Simulation summary

compound & symmetry & functional & mass density [g/cm^3] & average nearest-neighbor distance [Å] & lattice constant a [Å] & lattice parameter b [Å] & c lattice constant [Å] & mean distance between the indium site and the 3 closest atoms [Å] \\
\hline
ordered LaAl$_{1.5}$In$_{0.5}$ & Pmm2, #25 & DFT-PBEsol & 5.394 & 2.879 & 3.798 & 4.702 & 8.162 & 2.755 \\